ZrB2 in P6/mmm, AlB2 structure, sheared on the (11-22) plane in the [-1-123] direction, all other stresses zero
functional: DFT-r2SCAN
distance between the Zr-B neighbours that the load stretches most (at 0% shear strain): 2.549 Å
distance between the Zr-B neighbours that the load stretches most (at 1.4% shear strain): 2.554 Å
distance between the Zr-B neighbours that the load stretches most (at 3.5% shear strain): 2.563 Å
distance between the Zr-B neighbours that the load stretches most (at 7% shear strain): 2.582 Å
distance between the Zr-B neighbours that the load stretches most (at 10.5% shear strain): 2.605 Å
distance between the Zr-B neighbours that the load stretches most (at 14% shear strain): 2.634 Å